Computed values

* Ba$_{4}$SbP in Cmcm, No. 63: LDA (remark: doubtful: it includes the strain energy of another functional's geometry) energy of formation -0.84 eV/atom